rSCAN predicts that ordered Sn0.75Si0.25O2 (Immm, No. 71) has an electron effective mass m* of 0.24 m_e.

DFT-PBE predicts that Ga5AlAs6 (C222, No. 21) (-1% biaxial strain in the (001) plane) has an electron effective mass m* of 0.03 m_e.

DFT-r2SCAN predicts that W3MoSe6Te2 (P-6m2, No. 187) (remark: doubtful: the gap is so narrow that the bands may be inverted) has an electron effective mass m* of 0.76 m_e.

optB88-vdW gives W2Mo2S3Te5 (Pm, No. 6) (+1.5% uniaxial strain along [100], other dimensions held) an electron effective mass m* of 0.71 m_e.